Simulation summary

With DFT-PBE, we obtain for HfFe2BaO6 [#146] ((10-10)-plane biaxial strain: -1%) a net moment of 0.00 μB per atom.
Calculations on ilmenite-type MnSnO3 [R-3] with HSE03 yield a net moment of 0.00 μB per atom.